Calculated properties

[DFT-r2SCAN] La5PtZn4 in P4/mmm, #123, (101) facet, 14.5-Å-thick slab: workfunction = 3.07 eV
[EV93] Y4AgAl3 in P4/mmm, #123, (110) facet, 12.6-Å-thick slab: workfunction = 3.09 eV
[DFT-r2SCAN] Mn2Fe3Pt2Ni3 in P4mm, #99, (110) facet, 5.5-Å-thick slab (remark: not the ground state): workfunction = 4.63 eV
[DFT-r2SCAN] Ta4Cr, slab model of the (100) surface, roughly 7 Å in thickness, a {210} face of the cubic parent, outermost tantalum substituted with niobium: workfunction = 3.89 eV
[DFT (LDA)] Hf4S in P2/c, (001) surface, 11.4 Å film: workfunction = 3.48 eV
[DFT-PBEsol] Zr8Au in I4/mmm, #139, (101) facet, 11.6-Å-thick slab: workfunction = 3.57 eV
[DFT-HSE06] IrAl3 in P42/mnm, #136, (100) facet, 16.3-Å-thick slab: workfunction = 4.56 eV
[DFT-PBEsol] Pd5SnTe2, neutral Te-on-Pd antisite (TePd) (12-fold site) in a sheet, 32-site supercell: workfunction = 4.35 eV
[DFT-r2SCAN] neptunium in P4/nmm, #129, (100) facet, 11.4-Å-thick slab: workfunction = 3.55 eV
[HSEsol] ZrCuAl in P-62m, #189, (10-10) facet, 17.0-Å-thick slab: workfunction = 3.53 eV
[rev-vdW-DF2] BaPdAs, slab model of the (11-20) surface, ~9 Å thick: workfunction = 3.38 eV
[DFT (LDA)] Rb2TcBr2I4 in C2/m, (001) surface, 12.6 Å film (remark: doubtful: a label or description may not fit the structure that was computed): workfunction = 5.08 eV